When W(P) Σ3 (112)/[1$\bar{1}$0] symmetric tilt grain boundary, bcc W host with P at the boundary (most stable site, one solute atom per 0.74 nm²) is calculated with r2SCAN meta-GGA, the distance from the P solute to the nearest W atom is 2.59 Å, the q$_{Bader}$ of the P solute is -0.98 e and the Voronoi cell volume of the P solute is 15.7 Å³.